Computed values

Crystal	Symmetry	Case	Theory	WF [eV]
TiPo (10-10)	P6_3/mmc, #194	6.5 Å film	HSE06	3.95